Relaxed structures from a DFT study of interstitial P in HfZrO4 (P21)

They can include metastable forms and reference structures, such as a clean host or a free molecule. Learned potentials proposed many of the starting structures, and made any amorphous part.

A periodic cell (Hf16O64PZr16, charge -5), relaxed in r2SCAN with forces of up to 0.40 eV/Å left:
97
Lattice="-0.0046 0 10.5321 10.0993 0 5.2652 -0.0023 10.1551 5.266" pbc="T T T"
O 1.855 0.25 2.174
Zr 3.852 0.004 2.833
O 3.398 2.012 2.992
Zr 1.363 2.378 2.963
O 2.443 3.954 3.833
O 0.15 6.381 3.787
O 5.423 1.225 3.944
O 0.015 1.206 3.978
O 0.037 3.828 4.055
O 7.963 0.676 4.591
O 3.099 0.244 4.764
Hf 3.65 2.373 4.969
Hf 1.291 5.078 5.297
Hf 6.212 0.024 5.411
Hf 1.171 0.076 5.417
O 7.197 3.194 5.853
O 2.151 8.426 5.865
O 2.505 3.68 6.289
O 4.845 6.401 6.326
O 4.793 1.345 6.46
O 9.691 1.326 6.588
O 5.015 3.927 6.707
O 7.178 5.789 7.119
O 2.097 5.959 7.106
O 7.101 0.649 7.187
O 2.108 0.694 7.217
Zr 1.188 2.566 7.592
Zr 1.161 7.777 7.619
Zr 6.228 2.583 7.651
Zr 6.186 7.583 7.696
Zr 3.687 4.972 7.919
Zr 8.869 0.042 8.009
Zr 3.88 0.058 8.015
Zr 8.883 5.108 8.017
O 2.928 8.202 8.513
O 7.948 8.308 8.525
O 2.994 3.097 8.58
O 7.9 3.246 8.574
O 5.146 6.318 9.02
O 0.129 6.447 9.048
O 0.183 1.339 9.123
O 5.283 1.273 9.082
O 0.175 3.941 9.108
O 5.292 3.826 9.292
O 5.28 8.847 9.27
O 0.164 8.926 9.273
O 7.84 0.755 9.81
O 2.791 5.769 9.753
O 7.821 5.867 9.779
O 2.996 0.544 9.872
Hf 4.062 2.502 10.309
Hf 3.809 7.633 10.269
Hf 8.93 7.667 10.291
Hf 8.857 2.571 10.379
Hf 6.158 5.125 10.64
Hf 1.044 5.235 10.639
Hf 1.174 0.183 10.757
P 1.855 2.917 11.153
O 7.188 3.309 11.221
O 2.107 8.278 11.162
O 7.217 8.32 11.165
O 4.816 6.399 11.636
O 4.952 1.264 11.682
O 9.856 6.403 11.658
O 9.795 1.335 11.813
O 9.936 3.857 11.809
O 9.816 8.945 11.814
O 4.815 3.857 11.91
O 4.851 8.917 11.877
O 7.204 0.723 12.45
O 7.148 5.787 12.406
O 2.115 5.874 12.363
Zr 6.198 7.637 12.924
Zr 6.142 2.566 13.036
Zr 1.169 7.71 12.97
Zr 8.921 5.141 13.229
Zr 8.907 0.065 13.345
Zr 3.767 5.151 13.339
O 2.938 8.378 13.742
O 7.9 3.279 13.83
O 7.911 8.321 13.8
O 5.196 6.372 14.303
O 5.288 8.918 14.526
O 5.104 3.828 14.555
O 0.218 8.962 14.56
O 7.877 5.853 15.034
O 2.783 6.166 15.029
Hf 9.031 2.62 15.612
Hf 8.905 7.677 15.56
Hf 3.861 7.764 15.581
Hf 6.19 5.054 15.9
Hf 6.241 10.147 15.957
O 7.231 8.363 16.452
O 9.567 4.088 16.958
O 9.852 6.517 16.978
O 4.857 8.913 17.173
O 9.909 8.997 17.155

A periodic cell (Hf16O64PZr16, charge -4, atomic moments summing to 0.7 μB), relaxed in r2SCAN with forces of up to 0.47 eV/Å left:
97
Lattice="-0.0046 0 10.5321 10.0993 0 5.2652 -0.0023 10.1551 5.266" pbc="T T T"
O 1.914 0.293 2.138
Zr 3.868 0.028 2.833
O 3.524 2.057 2.923
Zr 1.455 2.382 2.897
O 2.476 3.973 3.762
O 0.161 6.352 3.802
O 0.127 1.228 4.017
O 5.461 1.227 3.95
O 0.034 3.804 4.048
O 7.972 0.671 4.601
O 2.973 0.391 4.73
Hf 3.777 2.454 4.917
Hf 1.288 4.996 5.276
Hf 6.238 0.024 5.429
Hf 1.127 0.013 5.473
O 7.15 3.229 5.853
O 2.154 8.386 5.894
O 2.143 3.194 6.017
O 4.794 1.325 6.434
O 4.833 6.426 6.405
O 9.711 1.31 6.587
O 4.826 3.895 6.575
O 2.117 5.754 7.109
O 2.077 0.686 7.241
O 7.127 0.676 7.194
O 7.133 5.767 7.152
Zr 6.186 2.603 7.606
Zr 1.166 7.702 7.625
Zr 1.155 2.615 7.737
Zr 6.207 7.632 7.709
Zr 3.852 0.057 8.001
Zr 8.911 0.066 8.031
Zr 3.819 5.108 8.007
Zr 8.87 5.08 8.03
O 3.001 3.2 8.488
O 2.925 8.185 8.528
O 7.952 8.313 8.549
O 7.88 3.221 8.564
O 5.274 1.295 9.041
O 0.151 1.322 9.132
O 0.141 3.941 9.144
O 0.127 6.425 9.06
O 5.186 6.369 9.093
O 5.301 3.872 9.23
O 0.176 8.909 9.286
O 5.251 8.88 9.287
O 7.889 0.749 9.819
O 2.801 5.802 9.784
O 7.843 5.857 9.801
O 2.986 0.553 9.854
Hf 4.066 2.525 10.268
Hf 3.811 7.652 10.308
Hf 8.947 7.65 10.318
Hf 8.855 2.573 10.378
Hf 6.173 5.137 10.663
Hf 1.038 5.234 10.661
Hf 1.173 0.167 10.762
P 1.852 2.908 11.081
O 7.179 3.321 11.211
O 2.107 8.306 11.186
O 7.227 8.32 11.179
O 4.985 1.285 11.616
O 4.813 6.414 11.679
O 9.888 6.386 11.669
O 9.86 1.349 11.79
O 4.802 3.88 11.853
O 9.875 3.857 11.851
O 4.847 8.922 11.879
O 9.843 8.922 11.857
O 7.222 0.722 12.434
O 7.139 5.805 12.422
O 2.111 5.888 12.367
Zr 6.205 7.666 12.942
Zr 6.121 2.568 12.997
Zr 1.155 7.691 13.002
Zr 8.896 5.12 13.232
Zr 8.897 0.067 13.348
Zr 3.793 5.203 13.33
O 7.893 3.259 13.833
O 7.912 8.35 13.82
O 2.937 8.352 13.757
O 5.214 6.405 14.357
O 5.157 3.866 14.495
O 5.281 8.937 14.526
O 0.221 8.946 14.581
O 7.863 5.861 15.051
O 2.814 6.128 15.08
Hf 8.992 2.612 15.626
Hf 8.893 7.662 15.562
Hf 3.861 7.767 15.591
Hf 6.171 5.095 15.904
Hf 6.251 10.154 15.926
O 7.224 8.353 16.464
O 9.555 4.076 16.961
O 9.841 6.507 16.992
O 4.867 8.942 17.175
O 9.884 8.975 17.173

A periodic cell (Hf16O64PZr16, charge -4, atomic moments summing to 0.7 μB), relaxed in r2SCAN with forces of up to 0.47 eV/Å left:
97
Lattice="-0.0046 0 10.5321 10.0993 0 5.2652 -0.0023 10.1551 5.266" pbc="T T T"
O 2.146 0.843 1.826
Zr 1.176 2.619 2.425
O 2.871 3.172 3.387
O 5.126 1.191 3.806
O 0.169 1.359 3.851
O 0.154 6.409 3.92
O 0.17 3.882 4.053
O 2.8 0.572 4.51
O 7.894 0.763 4.536
O 2.854 5.797 4.631
Hf 3.704 2.373 5.21
Hf 6.243 -0.001 5.368
Hf 1.115 0.009 5.481
Hf 1.118 5.192 5.452
O 2.131 3.499 5.903
O 7.247 3.233 5.964
O 2.233 8.442 5.968
O 5.01 1.246 6.364
O 9.854 1.313 6.452
O 4.849 6.303 6.456
O 4.841 3.741 6.724
O 2.635 1.423 6.839
O 7.198 0.635 7.179
O 7.172 5.727 7.192
O 2.111 5.789 7.254
Zr 6.206 2.466 7.734
Zr 1.191 2.668 7.678
Zr 6.24 7.62 7.652
Zr 1.271 7.678 7.907
Zr 8.922 0.043 8.044
Zr 3.717 9.964 7.979
Zr 3.857 5.076 8.062
Zr 8.901 5.107 8.071
O 3.349 7.926 8.344
O 7.936 3.228 8.588
O 2.861 3.293 8.625
O 7.94 8.241 8.6
O 5.142 1.226 9.057
O 0.196 1.336 9.115
O 5.413 6.237 9.127
O 0.038 6.352 9.111
O 5.399 8.87 9.23
O 0.191 3.878 9.319
O 5.273 3.724 9.351
O 2.783 0.712 9.733
O 7.854 0.797 9.814
O 3.092 5.522 9.9
O 7.94 5.734 9.897
Hf 3.839 2.521 10.319
Hf 8.922 2.572 10.332
Hf 4.206 7.492 10.266
Hf 8.897 7.621 10.408
P 1.878 7.793 10.627
Hf 1.122 0.03 10.715
Hf 6.243 4.977 10.732
Hf 1.217 5.18 10.718
O 2.172 3.274 11.199
O 7.184 8.312 11.218
O 7.236 3.22 11.255
O 4.839 1.246 11.654
O 9.902 1.335 11.768
O 4.88 6.272 11.768
O 9.877 6.423 11.791
O 4.789 8.855 11.833
O 9.86 3.868 11.902
O 4.847 3.752 11.978
O 9.911 8.934 11.959
O 7.181 0.63 12.442
O 7.181 5.778 12.461
O 2.049 5.577 12.591
O 1.636 9.649 12.707
Zr 6.154 2.441 13.042
Zr 6.168 7.626 13.018
Zr 1.11 7.658 13.007
Zr 3.622 10.066 13.212
Zr 8.944 0.015 13.318
Zr 8.868 5.103 13.327
Zr 3.825 5.022 13.398
O 2.983 8.049 13.842
O 7.865 8.298 13.841
O 7.903 3.219 13.858
O 5.236 6.298 14.414
O 5.195 8.885 14.516
O 5.19 3.738 14.648
O 10.044 9.043 14.622
O 0.085 8.927 14.671
O 7.837 5.745 15.109
Hf 8.939 2.599 15.596
Hf 3.872 7.599 15.631
Hf 8.884 7.605 15.627
Hf 6.168 10.153 15.892
Hf 6.18 5 15.973
O 7.141 8.274 16.402
O 9.762 6.327 17.088
O 4.893 8.889 17.077
O 9.594 8.876 17.142
O 9.888 3.841 17.155

A periodic cell (Hf16O64PZr16, charge -1), relaxed in r2SCAN with forces of up to 0.43 eV/Å left:
97
Lattice="-0.0046 0 10.5321 10.0993 0 5.2652 -0.0023 10.1551 5.266" pbc="T T T"
O 2.013 0.399 2.098
Zr 1.158 2.527 2.524
Zr 3.871 0.01 2.813
O 2.917 3.136 3.36
O 0.192 1.321 3.905
O 5.249 1.264 3.875
O 0.173 6.415 3.882
O 0.22 3.877 4.05
O 2.881 0.732 4.606
O 2.86 5.796 4.558
Hf 3.886 2.544 5.143
Hf 6.254 0.018 5.418
Hf 1.168 0.06 5.44
Hf 1.176 5.139 5.434
O 2.183 3.303 5.944
O 2.168 8.297 5.907
O 7.289 3.318 5.965
O 4.886 1.272 6.452
O 9.868 1.325 6.513
O 4.818 6.355 6.49
O 4.875 3.825 6.71
O 2.134 0.729 7.204
O 7.236 0.726 7.152
O 2.148 5.773 7.207
O 7.152 5.766 7.234
Zr 1.169 2.605 7.715
Zr 6.287 2.576 7.7
Zr 1.227 7.714 7.711
Zr 6.2 7.612 7.769
Zr 8.925 0.051 8.054
Zr 3.833 5.055 8.112
Zr 8.904 5.139 8.088
O 2.961 3.102 8.498
O 8.019 3.232 8.575
O 2.952 8.337 8.583
O 7.941 8.356 8.603
O 5.329 1.175 9.029
O 0.068 6.507 9.054
O 0.227 1.353 9.179
O 5.178 6.311 9.155
O 5.352 3.744 9.32
O 0.23 3.931 9.312
O 5.257 8.887 9.325
O 0.194 8.958 9.317
O 2.952 0.489 9.783
O 7.934 0.732 9.848
O 7.894 5.829 9.838
O 2.675 6.057 9.754
Hf 3.99 2.271 10.16
Hf 8.957 2.588 10.366
Hf 3.842 7.633 10.365
Hf 8.926 7.654 10.37
Hf 0.905 5.404 10.646
Hf 1.203 0.057 10.748
Hf 6.214 5.036 10.74
O 7.33 3.273 11.233
P 2.729 4.014 11.198
O 7.253 8.392 11.22
O 2.187 8.463 11.228
O 2.236 2.37 11.275
O 4.904 1.276 11.715
O 4.822 6.342 11.715
O 9.922 6.406 11.721
O 9.906 1.351 11.77
O 9.922 3.879 11.912
O 4.884 8.877 11.903
O 9.897 8.927 11.915
O 5.24 3.911 12.204
O 7.236 0.668 12.443
O 7.252 5.881 12.419
O 2.063 6.043 12.45
Zr 6.2 7.616 12.993
Zr 1.149 7.734 13.019
Zr 6.323 2.513 13.089
Zr 3.855 10.094 13.242
Zr 3.8 5.013 13.315
Zr 8.906 5.155 13.281
Zr 8.94 0.061 13.358
O 2.927 8.279 13.831
O 8.005 3.303 13.885
O 7.892 8.396 13.87
O 5.265 6.347 14.406
O 5.25 8.866 14.584
O 0.183 8.976 14.624
O 5.224 3.797 14.712
O 7.896 0.834 15.072
O 7.91 5.843 15.113
Hf 8.986 2.626 15.64
Hf 3.884 7.611 15.603
Hf 8.854 7.737 15.594
Hf 6.199 5.113 15.972
Hf 6.251 10.124 15.962
O 7.185 8.327 16.508
O 9.714 6.513 17.076
O 9.975 3.9 17.156
O 4.85 8.892 17.196
O 9.878 8.992 17.168

A periodic cell (Hf16O64PZr16, charge +1), relaxed in r2SCAN with forces of up to 0.66 eV/Å left:
97
Lattice="-0.0046 0 10.5321 10.0993 0 5.2652 -0.0023 10.1551 5.266" pbc="T T T"
P 1.049 0.124 1.518
O 2.291 1.036 2.073
Zr 1.179 2.775 2.581
Zr 3.964 0.033 2.883
O 2.919 3.321 3.421
O 0.151 6.299 3.845
O 5.288 1.295 3.914
O 0.258 1.307 3.963
O 0.188 3.843 4.11
O 2.847 5.846 4.536
O 7.953 0.714 4.594
O 2.907 0.734 4.683
Hf 3.904 2.571 5.125
Hf 1.187 5.118 5.462
O 2.14 8.243 5.848
O 2.224 3.281 6.013
O 7.292 3.269 5.964
O 4.897 1.304 6.487
O 4.841 6.344 6.453
O 9.939 1.313 6.708
O 4.89 3.817 6.668
O 7.21 0.665 7.193
O 2.153 5.83 7.186
O 7.192 5.793 7.182
O 2.123 0.604 7.368
Zr 1.188 2.563 7.748
Zr 6.288 2.572 7.734
Zr 6.182 7.627 7.723
Zr 1.073 7.715 7.687
Zr 4.058 0.091 8.004
Zr 3.838 5.093 8.048
Zr 8.873 5.071 8.066
O 7.991 3.211 8.623
O 2.898 3.262 8.633
O 2.83 8.415 8.596
O 7.816 8.361 8.614
O 0.209 1.208 9.135
O 0.151 6.352 9.092
O 5.189 6.372 9.118
O 5.382 1.319 9.151
O 0.213 3.775 9.326
O 5.262 3.848 9.33
O 5.208 8.914 9.319
O 0.123 8.859 9.389
O 3.111 0.828 9.83
O 2.831 5.838 9.813
O 7.854 5.781 9.811
O 7.934 0.722 9.902
Hf 3.837 7.628 10.326
Hf 8.836 7.574 10.339
Hf 8.951 2.535 10.409
Hf 3.913 2.62 10.4
Hf 6.198 0.022 10.705
Hf 1.169 5.072 10.655
Hf 6.193 5.103 10.711
Hf 1.172 10.142 10.72
Hf 6.27 10.139 10.708
O 2.158 8.309 11.23
O 7.091 8.255 11.163
O 2.224 3.348 11.264
O 7.263 3.297 11.253
O 9.879 6.31 11.707
O 4.799 6.364 11.732
O 4.871 1.314 11.774
O 9.922 1.26 11.779
O 4.882 3.839 11.949
O 9.933 3.796 11.946
O 9.526 8.744 11.875
O 4.818 8.897 11.914
O 7.165 0.711 12.467
O 2.123 5.743 12.45
O 7.183 5.781 12.464
Zr 1.096 7.521 12.887
Zr 6.246 2.579 13.001
Zr 6.207 7.622 12.973
Zr 3.874 5.109 13.334
Zr 8.909 5.08 13.31
Zr 8.902 10.12 13.448
O 7.988 3.193 13.892
O 7.853 8.31 13.926
O 2.762 8.47 13.924
O 5.219 6.373 14.397
O 0.033 8.728 14.378
O 5.274 3.83 14.589
O 5.196 8.92 14.568
Hf 1.558 9.825 14.994
O 7.891 5.775 15.087
Hf 8.947 2.505 15.617
Hf 3.896 7.59 15.638
Hf 8.856 7.595 15.63
Hf 6.228 5.072 15.966
O 7.183 8.354 16.498
O 9.875 6.323 16.966
O 9.849 8.865 17.149
O 9.9 3.824 17.185
O 4.805 8.909 17.19
Zr 8.846 10.144 18.55

A periodic cell (Hf16O64PZr16, atomic moments summing to 0.8 μB), relaxed in r2SCAN with forces of up to 0.37 eV/Å left:
97
Lattice="-0.0046 0 10.5321 10.0993 0 5.2652 -0.0023 10.1551 5.266" pbc="T T T"
O 2.12 0.64 1.968
Zr 1.167 2.525 2.465
Zr 3.879 0.036 2.768
O 2.889 3.227 3.316
O 0.2 1.267 3.886
O 5.234 1.291 3.855
O 0.134 6.389 3.936
O 0.209 3.843 4.078
O 7.902 0.766 4.539
O 2.88 0.72 4.576
O 2.826 5.836 4.601
Hf 3.878 2.538 5.096
Hf 1.185 0.016 5.445
Hf 6.255 0.04 5.44
Hf 1.162 5.093 5.464
O 2.193 3.285 5.95
O 7.243 3.265 5.935
O 2.192 8.342 5.976
O 4.872 1.295 6.453
O 9.855 1.257 6.492
O 4.854 6.347 6.452
O 4.864 3.817 6.638
O 2.157 0.742 7.187
O 7.22 0.68 7.191
O 7.161 5.744 7.212
O 2.179 5.767 7.263
Zr 6.282 2.535 7.698
Zr 1.177 2.561 7.731
Zr 6.237 7.616 7.73
Zr 1.204 7.635 7.753
Zr 3.851 -0.001 8.046
Zr 3.936 5.022 8.035
Zr 8.932 0.01 8.074
Zr 8.886 5.105 8.12
O 2.936 3.203 8.543
O 8.026 3.202 8.58
O 7.954 8.319 8.603
O 2.911 8.356 8.623
O 5.223 1.233 9.103
O 0.186 1.286 9.137
O 5.162 6.388 9.111
O 5.463 3.718 9.2
O 0.167 6.358 9.182
O 0.178 3.831 9.334
O 0.213 8.894 9.335
O 5.294 8.946 9.303
O 2.853 0.672 9.815
O 7.906 0.727 9.836
O 7.865 5.846 9.83
O 2.705 6.019 9.95
Hf 3.879 2.46 10.277
Hf 8.948 2.543 10.357
Hf 8.925 7.64 10.387
Hf 3.929 7.814 10.364
Hf 1.165 0.023 10.728
Hf 6.224 5.034 10.68
Hf 0.936 5.084 10.789
P 3.578 4.902 10.858
O 2.009 2.949 11.167
O 7.299 3.276 11.23
O 7.247 8.385 11.233
O 2.231 8.423 11.28
O 4.85 1.259 11.714
O 9.907 1.284 11.747
O 4.894 6.486 11.713
O 9.905 6.364 11.777
O 9.922 3.826 11.945
O 4.886 8.946 11.919
O 9.925 8.885 11.947
O 4.985 3.765 12.004
O 7.208 0.684 12.448
O 7.199 5.796 12.445
O 1.895 5.79 12.611
Zr 6.28 2.52 13.025
Zr 1.157 7.64 13.046
Zr 6.237 7.637 13.01
Zr 8.926 0.008 13.326
Zr 8.896 5.111 13.325
Zr 3.792 5.071 13.368
O 7.955 3.266 13.877
O 2.897 8.307 13.871
O 7.958 8.32 13.869
O 5.218 6.348 14.388
O 5.221 3.816 14.613
O 0.182 8.92 14.617
O 5.249 8.877 14.587
O 7.889 5.829 15.095
Hf 8.928 2.531 15.625
Hf 3.874 7.622 15.632
Hf 8.909 7.654 15.621
Hf 6.209 5.086 15.944
Hf 6.217 10.148 15.955
O 7.228 8.345 16.493
O 9.764 6.38 17.046
O 9.848 3.819 17.2
O 4.859 8.88 17.196
O 9.912 8.902 17.189

A periodic cell (Hf32O128PZr32, charge -5), relaxed in r2SCAN:
193
Lattice="10.1016 -10.1551 -0.0009 -10.1016 -10.1551 0.0009 -10.097 0 -10.5312" pbc="T T T"
Hf -13.977 -15.255 -10.392
Hf -9.018 -15.1 -10.369
Hf -13.916 -10.204 -10.387
Hf -8.92 -10.101 -10.365
Hf -3.858 -10.135 -10.369
Hf -13.938 -5.056 -10.365
Hf -8.924 -5.042 -10.37
Hf -19.004 -10.034 -10.271
P -8.186 -17.411 -9.883
O -2.855 -11.967 -9.868
O -7.898 -11.911 -9.858
O -2.915 -6.963 -9.873
O -7.932 -1.911 -9.924
O -12.917 -11.959 -9.825
O -12.945 -6.87 -9.844
O -7.916 -6.858 -9.823
O -5.216 -13.935 -9.376
O -15.194 -8.916 -9.404
O -5.237 -3.812 -9.371
O -10.595 -16.254 -9.327
O -10.305 -13.817 -9.321
O -5.258 -8.877 -9.327
O -10.287 -8.825 -9.325
O -10.296 -3.78 -9.34
O -5.229 -16.477 -9.153
O -15.301 -11.439 -9.156
O -0.231 -11.424 -9.198
O -0.375 -8.903 -9.222
O -5.244 -11.407 -9.148
O -10.243 -11.342 -9.128
O -10.295 -6.309 -9.147
O -5.256 -6.332 -9.111
O -7.907 -14.399 -8.689
O -13.02 -14.559 -8.616
O -2.88 -14.515 -8.626
O -12.946 -9.467 -8.598
O -2.979 -9.517 -8.574
O -7.931 -9.389 -8.623
O -7.96 -4.395 -8.611
O 1.924 -10 -8.354
Zr -13.949 -12.699 -8.068
Zr -3.877 -12.669 -8.103
Zr -8.92 -7.565 -8.077
Zr -3.864 -7.597 -8.084
Zr -8.884 -2.451 -8.116
Zr -8.895 -12.638 -8.048
Zr -14.043 -7.629 -8.027
Zr -1.212 -10.169 -7.764
Zr -6.219 -10.089 -7.751
Zr -11.295 -15.235 -7.731
Zr -6.281 -15.195 -7.697
Zr -16.291 -10.211 -7.689
Zr -11.269 -10.13 -7.719
Zr -11.28 -5.045 -7.736
Zr -6.243 -5.028 -7.732
O -6.644 -18.361 -7.509
Zr -8.687 -17.985 -7.539
O -7.084 -2.068 -7.265
O -12.208 -12.008 -7.224
O -2.148 -12.044 -7.219
O -7.194 -11.851 -7.215
O -12.286 -6.916 -7.197
O -7.202 -6.891 -7.198
O -2.197 -6.916 -7.183
O -7.616 -16.394 -6.685
O -9.914 -13.975 -6.713
O -4.873 -13.944 -6.719
O -9.88 -8.861 -6.674
O -4.886 -8.842 -6.665
O -9.892 -3.804 -6.692
O -4.853 -3.806 -6.669
O -4.951 -16.504 -6.469
O -14.85 -11.459 -6.497
O 0.215 -11.458 -6.491
O -9.865 -11.414 -6.452
O -4.815 -11.377 -6.497
O 0.051 -9.011 -6.548
O -14.714 -8.943 -6.539
O -9.906 -6.328 -6.499
O -4.849 -6.319 -6.476
O 0.076 -6.385 -6.434
O -2.188 -14.509 -5.975
O -7.306 -14.141 -6.018
O -7.243 -9.368 -5.962
O -2.266 -9.402 -5.988
O -2.226 -4.3 -5.966
O -12.185 -9.483 -5.901
O -7.203 -4.391 -5.925
O 3.167 -10.025 -5.74
Hf -6.392 -17.999 -5.536
Hf -1.159 -12.687 -5.457
Hf -6.212 -2.48 -5.452
Hf -11.246 -12.7 -5.447
Hf -6.193 -12.584 -5.441
Hf -11.262 -7.607 -5.448
Hf -6.214 -7.577 -5.446
Hf -1.2 -7.64 -5.409
Hf -8.751 -15.292 -5.207
Hf -3.897 -15.265 -5.117
Hf -13.947 -10.142 -5.06
Hf -8.919 -10.098 -5.089
Hf -3.874 -10.135 -5.087
Hf 1.223 -10.144 -5.107
Hf -8.926 -5.05 -5.124
Hf -3.895 -5.037 -5.115
O -2.809 -17.047 -4.577
O 2.153 -12.105 -4.574
O -2.829 -11.933 -4.59
O -7.918 -6.872 -4.595
O -2.846 -6.839 -4.573
O -2.823 -1.834 -4.564
O -7.847 -11.81 -4.547
O -7.54 -16.702 -4.22
O -5.239 -13.936 -4.153
O -0.19 -13.937 -4.083
O -5.241 -8.853 -4.082
O -5.248 -3.774 -4.073
O -0.193 -3.787 -4.086
O -0.255 -8.88 -3.986
O -10.269 -8.827 -4.042
O 4.848 -8.842 -3.999
O -0.192 -16.465 -3.927
O -10.277 -11.378 -3.879
O -5.191 -11.403 -3.857
O -0.164 -11.396 -3.875
O 4.912 -11.41 -3.855
O -5.225 -6.313 -3.901
O -0.098 -6.339 -3.904
O -5.018 -16.414 -3.74
O -2.873 -14.492 -3.394
O -7.94 -14.381 -3.4
O -2.873 -9.417 -3.361
O -2.869 -19.595 -3.333
O 2.122 -14.583 -3.324
O 2.156 -9.496 -3.316
O -7.946 -9.408 -3.31
O -2.892 -4.386 -3.339
Zr 1.225 -7.635 -2.901
Zr -3.831 -17.75 -2.756
Zr -3.873 -12.723 -2.81
Zr 1.2 -12.67 -2.819
Zr -8.916 -12.634 -2.832
Zr -3.841 -7.579 -2.844
Zr -8.896 -7.533 -2.798
Zr -3.838 -2.537 -2.797
Zr -6.342 -15.343 -2.57
Zr -1.181 -15.198 -2.506
Zr -6.251 -10.165 -2.474
Zr -1.151 -10.106 -2.467
Zr 3.912 -10.124 -2.457
Zr -6.242 -5.065 -2.476
Zr -1.127 -5.05 -2.511
Zr -11.25 -10.104 -2.442
O -7.168 -12.023 -1.977
O 2.917 -11.989 -1.955
O -7.074 -6.968 -2.018
O -2.108 -6.923 -1.968
O -2.136 -17.012 -1.899
O -2.167 -11.945 -1.943
O -2.126 -1.817 -1.937
O 2.878 -6.976 -1.832
O -4.9 -14.007 -1.477
O -4.79 -8.926 -1.477
O 0.222 -16.381 -1.356
O 0.133 -13.892 -1.423
O 5.264 -8.883 -1.37
O -9.923 -8.818 -1.402
O 0.229 -8.839 -1.375
O -4.873 -3.803 -1.419
O 0.191 -3.751 -1.422
O -4.752 -6.321 -1.262
O -4.819 -11.461 -1.214
O 0.21 -11.375 -1.214
O 5.259 -11.42 -1.208
O -9.869 -11.338 -1.202
O 5.22 -6.368 -1.161
O 0.201 -6.29 -1.218
O 2.819 -14.463 -0.743
O -2.232 -14.436 -0.726
O -7.11 -9.612 -0.655
O -2.157 -9.402 -0.696
O 2.892 -9.446 -0.685
O 7.912 -9.423 -0.703
O 2.844 -4.383 -0.739
O -2.178 -4.332 -0.729
Hf -6.226 -12.722 -0.224
Hf 3.865 -12.684 -0.181
Hf -1.166 -12.643 -0.199
Hf -5.987 -7.678 -0.235
Hf -1.156 -7.572 -0.181
Hf -1.133 -2.49 -0.19
Hf -1.062 -17.709 -0.126
Hf 3.875 -7.603 -0.136
